First-principles data

## cubic TiCu3 in Fm-3m
rSCAN results
D(E) averaged from about 0.2 eV below to about 0.2 eV above EF: 0.722 states/eV per atom
mean Fermi speed: 3.444 10⁵ m/s